orthorhombic Fe<sub>3</sub>N<sub>2</sub> (Pnma, #62)
functional: HSE06
calculated band gap: 0.00 eV

Ga2VPO8 (P-4)
functional: HSE06
calculated band gap: 5.39 eV

Ba2MgZnGe2 (C2/m)
functional: HSEsol
calculated band gap: 0.00 eV

Ca2NH (R-3m), (11-20) surface, 3.5 Å film
functional: HISS
calculated band gap: 2.32 eV